formula	system	method	remark	quadrupole coupling C_Q of ¹⁷O [MHz]
Ga-Zn-O in the amorphous phase (Ga:Zn at. ratio 1:1)	O atom (bonded to 2 Ga and 2 Zn; 2.72 Å from the defect) at an O vacancy holding one H (charge +1; as H on metal; the missing O was bonded to 3 Ga; nearest metals Ga at 1.7 Å, Ga at 2.0 Å, Ga at 2.7 Å, Zn at 3.2 Å and Zn at 3.2 Å)	HSE06 on r2SCAN geometries	such values missed their lab check; a learned potential made the glass	2.18